Calculations on v_{Mn}^0 in cubic perovskite RbMnCl3 (40-atom cell) with DD-PBE0 yield a calculated maximum gap around the Fermi energy of 3.029 eV, a cell spin magnetic moment of 3 Bohr magnetons and a highest spin moment of any atom of 4.509 Bohr magnetons.
With HISS, we obtain for Cu2ZnSnS4 (space group I-42m) a calculated maximum gap around the Fermi energy of 1.908 eV and a calculated E_gap (HOMO-LUMO) of 1.908 eV.
With HSE06, we obtain for Ge-site vanadium in thortveitite-type Sc2Ge2O7 (space group C2/m, no. 12) (12.5% V) a calculated maximum gap around the Fermi energy of 2.966 eV, a calculated E_gap (HOMO-LUMO) of 2.966 eV, a cell spin magnetic moment of 1 Bohr magnetons and a highest spin moment of any atom of 0.789 Bohr magnetons.
With HSE06+D3(BJ), we obtain for Pb substituting for Sb in stibioclaudetite (SbAsO3) (space group P21/c) (1 in 8) a calculated maximum gap around the Fermi energy of 2.968 eV, a calculated E_gap (HOMO-LUMO) of 1.111 eV, a cell spin magnetic moment of 1 Bohr magnetons and a highest spin moment of any atom of 0.166 Bohr magnetons.